Computed values

With r2SCAN, we obtain for the (10-1) Au<sub>2</sub>SnS<sub>2</sub> surface (space group P2<sub>1</sub>/c) an ionization energy of 5.2 eV.
With r2SCAN, we obtain for the (11-20) surface of ZnSi2Se (space group R3m) an ionization energy of 5.1 eV.
With r2SCAN+U, we obtain for the (10-14) MgNi(BO<sub>3</sub>)<sub>2</sub> surface (space group R-3) (ISPIN = 1) an ionization energy of 7.7 eV.
Calculations on the (001) Hf<sub>3</sub>N<sub>4</sub> surface (space group Cmcm) with r2SCAN yield an ionization energy of 5.6 eV.
Calculations on the (102) HgGa<sub>2</sub>SiAs<sub>4</sub> surface (space group I-42m) with r2SCAN yield an ionization energy of 5.2 eV.
Calculations on the (111) surface of Ca2AuP (space group Fm-3m) with r2SCAN yield an ionization energy of 3.3 eV.
Calculations on the (100) surface of Rb2TiMo3O12 (space group C2) with r2SCAN yield an ionization energy of 7.0 eV.
Calculations on the (01-15) surface of Ag2Sn2Te3 (space group R-3m) with r2SCAN+rVV10 yield an ionization energy of 4.7 eV.
With r2SCAN, we obtain for the (010) PtSiP<sub>4</sub> surface (space group P2<sub>1</sub>/c) an ionization energy of 5.2 eV.
With r2SCAN, we obtain for the (101) Rb<sub>2</sub>SnTe<sub>4</sub> surface (space group Pnma) an ionization energy of 4.3 eV.
Calculations on the (0001) Li<sub>2</sub>Ag<sub>4</sub>Te<sub>3</sub> surface (space group P-3m1) with r2SCAN+D4 yield an ionization energy of 4.7 eV.
Calculations on the (10-10) surface of cinnabar-type HgSe (space group P3121) with r2SCAN+rVV10 yield an ionization energy of 5.7 eV. When HgSe (F-43m) is measured, the ionisation energy is 5.8 eV (photoelectric threshold).
With r2SCAN+rVV10, we obtain for the (100) CuI surface (space group C2/m) an ionization energy of 5.1 eV. In the lab, CuI (F-43m) shows an ionisation energy of 6 eV (photoemission threshold).
Calculations on the (010) SnWO<sub>4</sub> surface (space group Pnna) with r2SCAN yield an ionization energy of 5.3 eV.
With r2SCAN, we obtain for the (001) NaPb<sub>2</sub>LaSe<sub>4</sub> surface (space group Imma) an ionization energy of 4.5 eV.
Calculations on the (101) GeClF surface (space group Pnma) with r2SCAN yield an ionization energy of 6.9 eV.
With r2SCAN, we obtain for the (20-1) surface of Y3Cu3O8 (space group P21) an ionization energy of 5.3 eV.
With r2SCAN, we obtain for the (010) LiMgScWN<sub>4</sub> surface (space group Pc) an ionization energy of 4.8 eV.
With r2SCAN, we obtain for the (100) PbTa<sub>2</sub>O<sub>6</sub> surface (space group C2/c) an ionization energy of 5.6 eV.
With r2SCAN+U, we obtain for the (01-12) Ni<sub>2</sub>Al<sub>2</sub>Ge<sub>2</sub>O<sub>9</sub> surface (space group P-3c1) an ionization energy of 6.2 eV.
With r2SCAN+rVV10, we obtain for the (110) TaRuBi surface (space group F-43m) an ionization energy of 4.2 eV.
With r2SCAN+rVV10, we obtain for the (0001) InGeSe surface (space group R-3m) an ionization energy of 5.7 eV.
With r2SCAN, we obtain for the (0001) KNaCu<sub>6</sub>S<sub>4</sub> surface (space group R-3m) an ionization energy of 3.2 eV.
Calculations on the (001) NaScSi surface (space group P4/nmm) with r2SCAN yield an ionization energy of 3.0 eV.